Computed values

Formula; Space group; System; Theory; Cubic forces at classical thermal displacements percent of harmonic; Four phonon percent of heat carrying phonons scattering; Tunnelling percent of conductivity
monoclinic AgInGa₄Te₈; C2, #5; calculated at 300 K; r2SCAN+rVV10; 20; 12; 3
orthorhombic CaLaGaO₄; Pnma, #62; calculated at 300 K; r2SCAN; 17; 3; 4
L11 PtCu; -; calculated at 600 K; r2SCAN; 25; 16; 4
TiV2O6; Cm; at 600 K; r2SCAN+U; 21; 10; 18
β-TeI; -; calculated at 300 K; r2SCAN+rVV10; 21; 15; 7
orthorhombic Sr₂ZnZrS₅; Cmc2₁, #36; calculated at 300 K; r2SCAN; 20; 15; 17
orthorhombic-I ZrO2; Pbca; at 300 K; r2SCAN; 12; 4; 7
rhombohedral Sr₃ZnNiO₆; R-3c, #167; calculated at 600 K; r2SCAN+U; 20; 13; 24
BaSrV4N8; P-31m; at 300 K; r2SCAN; 14; 5; 5
triclinic Zn₂Fe(PO₄)₂; P-1, #2; calculated at 300 K; r2SCAN+U; 15; 29; 16
trigonal Ca₂MgO₃; P-3m1, #164; calculated at 300 K; r2SCAN; 13; 12; 3
α-Si₃N₄; -; calculated at 300 K; r2SCAN; 11; 2; 0.00
monoclinic WO₂F; C2/c, #15; calculated at 600 K; r2SCAN+U; 22; 21; 12
monoclinic MnGaIrO₆; C2/c, #15; calculated at 600 K; r2SCAN+U; 21; 7; 10
Ni2ScSbO6; R3; at 600 K; r2SCAN+U; 20; 6; 7
monoclinic SrNb₂O₆; -; calculated at 600 K; r2SCAN; 20; 8; 34